Calculated properties

According to GGA-PBEsol, AlMg2Pd2 (Immm, orthorhombic) (+1.5% [001] uniaxial strain) has a min. optical phonon freq. at Γ (imag. as negative) of 85.42 cm-1.

According to DFT-LDA, Ba2O (P4/nmm) has an atomic volume of 37.2 Å3/atom.